| Formula | Space group | Case | Method | Remark | Result |
|---|---|---|---|---|---|
| gas-phase dissociation SbH2(OEt)⁻ → SbH(OEt) + H⁻ | - | - | ωB97M-V//ωB97X-D3(BJ) | not checked against measurements | dissociation energy at 0 K 2.02 eV |
| alpha-quartz SiO2 | P3221 | P on O's site, in its lowest form at each charge | HSE06 hybrid DFT | the spin is unsure; the supercell may bias an open shell's anisotropy; not checked against measurements | change in formation energy at a hydrostatic volume change of -1.5% (charge +1, Fermi level at the valence band top) 64 meV; change in formation energy at a hydrostatic volume change of +1.5% (charge +1, Fermi level at the valence band top) -59 meV; change in formation energy at -2% biaxial strain in the (001) plane (charge +1, Fermi level at the valence band top) 147 meV; change in formation energy at +2% biaxial strain in the (001) plane (charge +1, Fermi level at the valence band top) -125 meV; change in formation energy at -1% strain under uniaxial stress along [100] in the most favourable orientation (charge +1, Fermi level at the valence band top) 7 meV; change in formation energy at +1% strain under uniaxial stress along [100] in the most favourable orientation (charge +1, Fermi level at the valence band top) -69 meV |
| rutile stannic oxide | P4<sub>2</sub>/mnm | magnesium substitutional on tin, most favourable atomic arrangement for each defect charge | DD-r2SCAN | not checked against measurements | lowest principal value of the elastic dipole (positive if it expands the crystal) (charge -2, Fermi level at the valence band top) 0.6 eV; middle principal value of the elastic dipole (positive if it expands the crystal) (charge -2, Fermi level at the valence band top) 0.7 eV; highest principal value of the elastic dipole (positive if it expands the crystal) (charge -2, Fermi level at the valence band top) 5.1 eV |
| β-Si<sub>3</sub>N<sub>4</sub>(0001) surface with 6.0 OH groups and 6.0 NH groups per nm² | - | etch step (*N)2(*NH)Si(OH) + HCl(g) → (*N)(*NH)SiCl(OH) + *NH (HCl breaking the Si-N back bond (to *N)), simulation box with 1.50 nm² in-plane area | r2SCAN+rVV10 | the surface is metastable, as it has a lower form | zero-point correction to the activation barrier (from the adsorbed state) -0.05 eV; zero-point correction to the transition-state energy (relative to the separated reactants) 0.00 eV; zero-point correction to the adsorption energy before reaction 0.04 eV; zero-point correction to the reaction energy (from the separated reactants to the product) 0.13 eV |